Simulation summary

amorphous indium-gallium oxide (1:5 In:Ga), Ga atom (bonded to 4 O; 3.66 Å from the defect) at an O vacancy holding two H (charge +2; as one H on metal and a hydroxyl; the missing O was bonded to 3 Ga; nearest metals Ga at 1.8 Å, Ga at 2.1 Å, Ga at 2.1 Å, Ga at 3.1 Å and Ga at 3.6 Å) by HSE06 on r2SCAN geometries (remark: such values missed their lab check; a learned potential made the glass) => ⁷¹Ga quadrupole coupling C_Q (eQV_zz/h) 20.6 MHz
adsorbate-free Ru(0001), band of the antisymmetric C-H stretch of CH2 bonded to C and three Ru (one mode per cell) at the reacting site before the step ZnEt* → Zn* + Et* (earlier: ZnEt2 dissociates at its bond to Et), 1.0 nm² cell by PBEsol => mean bond distance of the stretching bonds 1.186 angstrom
H_i near the interfaces of the HfO2/SiO2/Si(110) stack, 1.8 Å into the amorphous SiO2 from interface 1, the upper (110) face of Si against SiO2, bonded to 1 O at charge +1, bonded to 1 Hf + 1 Si at charge -1 by TASK (remark: one site in one model; shallow levels aren't counted; its depth differs with its charge) => stable defect charge at EF − EV = 0, with EV that of Si 1 e, thermodynamically stable charge state for EF at the Si CBM -1 e
tin-doped ZrO2 in the polar Pca2_1 phase, Sn on 6.25% of cation sites, (111) film at 0% biaxial strain, one quasi-random Zr30Sn2O64 cell, uniform polarization reversal with oxygen crossing the cation planes, through Pbcm by PBEsol (remark: not checked against measurements) => polarization reversal barrier 138.3 meV per formula unit, reaction energy of polarization switching, E_final − E_initial, without dopant rearrangement 0.2 meV per formula unit, Psp (half the switching charge along c) 68.3 μC/cm²
m-O2Zr, Ru_Zr defect, charge -1, spin 1/2, about C1 symmetry, nucleus: Ru with 6 O at 1.99 to 2.23 Å, part of the defect and with the most spin by r2SCAN on HSE06 geometries (remark: not checked against measurements; the sign means little, as η is near 1) => ¹⁰¹Ru nuclear quadrupole coupling constant e²qQ/h 128 MHz
the reaction Ir(CH2CHCH2)(CO)3* → Ir(CO)3* + CH2CHCH2* on Ir(111) precovered with 3.1 CH2CHCH2 per nm², 1.61 nm² cell by harmonic transition-state theory on optB88-vdW//rev-vdW-DF2 (remark: the same calculation in rev-vdW-DF2 missed its lab check on clean surfaces' barriers; a bond is so stretched that an adsorbate may be little more than its pieces; a ligand is bound by another atom than usual; the barrier may be far too high, as the path may not begin at the reactant's lowest pose; may be too fast, as any rise to the separated fragments isn't counted) => log10 k_fwd (s⁻¹) at 200 °C 7.4, log10 k_fwd (s⁻¹) at 300 °C 8.6, log10 k_fwd (s⁻¹) at 400 °C 9.4
monoclinic HfO2, Ba_Hf–S_O complex, charge +1, spin 1/2, on the O site with 3 Hf at a mean 2.08 Å, about C1 symmetry, nucleus: Ba with 7 O at 2.34 to 3.36 Å and 1 S at 2.84 Å, part of the defect, 2.84 Å from the atom with the most spin by HSE06 (remark: this charge is never the stable one; the isotropic part lacks core polarization) => principal ¹³⁷Ba hyperfine value (smallest in size) -4.57 MHz, principal ¹³⁷Ba hyperfine value (middle in size) -5.00 MHz, principal ¹³⁷Ba hyperfine value (largest in size) 45.3 MHz
clean Si(100) (p(2×2), buckled dimers), one impact of a neutral 25 eV Ar atom, incident at 30° from the normal, on a line that passes 0.69 Å from Si at the top and 1.27 Å from Si 1.4 Å below the top, slab at 0 K, depths below the host's highest atom, negative above it by r2SCAN molecular dynamics (remark: one trajectory, not a mean) => shortest projectile–atom distance in the 51.6 fs snapshot 2.80 angstrom, shortest projectile–atom distance in the 80.2 fs snapshot 2.63 angstrom, shortest projectile–atom distance in the 143.5 fs snapshot 2.87 angstrom, shortest projectile–atom distance in the 212.5 fs snapshot 3.91 angstrom, shortest projectile–atom distance in the 260.5 fs snapshot 4.04 angstrom
2H-WS2 (P63/mmc) with Tc on 4.17% of the W sites (7.7×10²⁰ cm⁻³), bulk layered crystal, periodic array of neutral dopants, at the undoped r2SCAN+rVV10 lattice, site symmetry mm2, no spin-orbit coupling by r2SCAN on r2SCAN+rVV10 geometries (remark: not checked against measurements; another form is close in energy, and other methods may prefer it) => calculated mean height above the valence band edge of the majority-spin impurity band in the forbidden gap 0.72 eV, calculated in-gap impurity band minimum above the VBM (majority spin) 0.54 eV, calculated top of the majority-spin in-gap impurity band relative to the VBM 0.80 eV, fractional occupancy f of the majority-spin impurity band within the gap 99 %, fraction of the majority-spin in-gap impurity band localized on Tc 32 %, contribution of the atoms neighboring Tc to the majority-spin in-gap impurity band 16 %
polar orthorhombic ZrO2 (Pca2₁) with C on 3.12% of anion sites, charge-compensated by vacancies on 3.12% of O sites, stress-free, Zr32C2O60 cell, lowest unconstrained path found for polarization reversal in 32 formula units by LDA (remark: not checked against measurements; its saddle is one of uniform reversal) => polarization reversal barrier 48.1 meV per formula unit
hydroxylated anatase TiO2(001), with 4.7 terminal OH per nm², surface O atom (bonded to H and 2 Ti; 1.2 Å below the adsorbate-free surface's top heavy atom) beside intact adsorbed MoF6, coverage 0.78 per nm² by r2SCAN on r2SCAN+rVV10 geometries (remark: the real surface's full reconstruction is left out; at best metastable, as a reacted form is lower) => ground-state q_Bader(O) -1.25 e, final-state Bader charge of O, including the core-hole charge -0.83 e
bare Pt(111), ordered monolayer of the phosphonic acid C8H19O3P (R-PO(OH)2 → RPO3H* + ½ H2, R = octyl), 4.28 molecules per nm², 2 per cell by rev-vdW-DF2 (remark: includes a rearrangement of the surface) => tail gauche bond count 0 per cell, average number of bonds to the surface 2 per molecule, average length of the bonds between the molecule's oxygen and surface platinum 2.20 angstrom
non-crystalline Hf2Si2O5N2, reaction Hf-N + HCl → Hf-Cl + H-N of one molecule with one Hf-N bond, at the bond with the lowest transition state found by r2SCAN on r2SCAN+rVV10 geometries (remark: barely checked against measurements; a learned potential made the glass; probably about 0.2 eV too low, to judge by coupled cluster on molecules; the search is unsure in glasses with a metal; the molecule may have easier ways to react; the attacked bond doesn't fully break) => reaction barrier measured from the molecule's most stable state beside the bond 0.43 eV
CH3C(CH2)N on Al-terminated NiAl(100) by rev-vdW-DF2 (remark: this method missed its lab check) => reaction energy to form it from the gases CH4, NH3 and H2 1.10 eV
substitutional Nb on the Zr site in amorphous Zr41Si11N48, mean over sites by RPBE on r2SCAN geometries (remark: not checked against measurements; a learned potential made the glass) => energy of substitution with Nb and Zr chemical potentials taken from the bulk elements 1.16 eV
H loss from SiH2I2* to give SiHI2* and H* on the Si-terminated (111) facet of NiSi2 already carrying 15.6 Ni adatoms per nm², 1.15 nm² cell by RPBE//rev-vdW-DF2 => reverse activation energy relative to the separately adsorbed products 0.15 eV, transition-state level on the energy profile, with the gas-phase reactant as zero -1.21 eV